Computed values

Na3Ag2Cl5 (C2/m, no. 12)
functional: PBE
remark: doubtful
harmonic mean of the directional hole effective masses: 2.467 m₀

cadmium chloride (R-3m, no. 166)
functional: LDA
remark: doubtful
harmonic mean of the directional hole effective masses: 1.224 m₀

massicot (lead(II) oxide)
functional: LDA
harmonic mean of the directional hole effective masses: 2.150 m₀

Sn2S3Se (Pm, no. 6), ultrathin sheet, 1-layer
functional: PBE+D3(BJ)
harmonic mean of the directional hole effective masses: 0.465 m₀

InGaAlAs3 (Imm2, no. 44)
functional: r²SCAN+D3(BJ)
harmonic mean of the directional hole effective masses: 0.156 m₀

Ga3Al2PAs4 (Cm, no. 8)
functional: PBE
harmonic mean of the directional hole effective masses: 0.149 m₀

Sb2SeTe2 (P21/m, no. 11)
functional: PBE
harmonic mean of the directional hole effective masses: 0.194 m₀
shear modulus (VRH average): 10.15 GPa
isotropic Young's modulus in the Voigt–Reuss–Hill (VRH) scheme: 24.56 GPa
VRH Poisson's ratio: 0.210
aggregate compressional wave velocity VP: 2.185 km/s
vt (polycrystal): 1.324 km/s

AlNbN2Br2 (Pm)
functional: PBE+D3(BJ)
remark: doubtful
harmonic mean of the directional hole effective masses: 0.513 m₀

MnSb2F12 (P-1, no. 2), ultrathin sheet, 1-layer
functional: rVV10
remark: doubtful
harmonic mean of the directional hole effective masses: 3.014 m₀

TaNb3O10 (P1)
functional: PBEsol
harmonic mean of the directional hole effective masses: 4.273 m₀
excess enthalpy over a mechanical mixture of C2/c Nb2O5 and C2/c Ta2O5: 0.728 meV/atom

MgCd3ZnTe5 (R3m)
functional: PBEsol+D3(BJ)
harmonic mean of the directional hole effective masses: 0.207 m₀

GaAl5PSb4As (Pm, no. 6)
functional: vdW-DF-C09
harmonic mean of the directional hole effective masses: 0.160 m₀

aluminum arsenate (I-4, no. 82)
functional: PBEsol
remark: doubtful
harmonic mean of the directional hole effective masses: 6.064 m₀

SnGeS2Se2 (P21/m)
functional: r2SCAN
remark: doubtful
harmonic mean of the directional hole effective masses: 0.624 m₀

Cs2K2Ag2SbBi (Pm, no. 6)
functional: PBE
remark: doubtful
harmonic mean of the directional hole effective masses: 1.385 m₀

Li3PSe2S2 (Fmm2, no. 42)
functional: PBE
harmonic mean of the directional hole effective masses: 1.234 m₀

ZnCdP2O6 (R3, no. 146)
functional: PBE+D3
remark: doubtful
harmonic mean of the directional hole effective masses: 5.896 m₀

In2AlGaO6 (R3, no. 146)
functional: r²SCAN+D3(BJ)
remark: doubtful
harmonic mean of the directional hole effective masses: 1.877 m₀

Sn2SiGeO8 (P1, no. 1)
functional: PBEsol
remark: doubtful
harmonic mean of the directional hole effective masses: 4.375 m₀

CaPbZrTiO6 (Pm, no. 6)
functional: LDA+U
remark: doubtful
harmonic mean of the directional hole effective masses: 3.797 m₀

LuAlO3 (R3c)
functional: PBEsol
remark: doubtful: the cell isn't fully relaxed
harmonic mean of the directional hole effective masses: 0.894 m₀

Ga4SeS5 (P1, no. 1)
functional: PBE+D4
harmonic mean of the directional hole effective masses: 0.532 m₀

Ba2PbAs2O8 (P1, no. 1)
functional: PBE
harmonic mean of the directional hole effective masses: 1.708 m₀

Sc2O3 (Pbcn)
functional: SCAN
remark: doubtful
harmonic mean of the directional hole effective masses: 1.386 m₀

BaPbCaWO6 (I-4)
functional: PBE
harmonic mean of the directional hole effective masses: 1.555 m₀

In4Te2SeS (Pm, no. 6), ultrathin sheet, 1-layer
functional: LDA
harmonic mean of the directional hole effective masses: 0.245 m₀

Zn12SeSTe10 (P1, no. 1)
functional: PBE
harmonic mean of the directional hole effective masses: 0.231 m₀

In4AlGa3S3Se5 (Pm, no. 6)
functional: PBE+D3(BJ)
harmonic mean of the directional hole effective masses: 0.238 m₀
excess enthalpy over a mechanical mixture of Pm In4Ga4S3Se5 and Pm In4Al4S3Se5: -0.524 meV/atom

K8Ag2Au2BiSb3 (Cm)
functional: r2SCAN
harmonic mean of the directional hole effective masses: 1.279 m₀

CsRb3Na2O6 (Pmm2, no. 25)
functional: WC
harmonic mean of the directional hole effective masses: 4.995 m₀

BiSbSe2Te (R3m)
functional: r²SCAN+D3(BJ)
harmonic mean of the directional hole effective masses: 0.128 m₀

Pb2LaNbS2O4 (Pmm2)
functional: PBEsol
remark: doubtful
harmonic mean of the directional hole effective masses: 0.913 m₀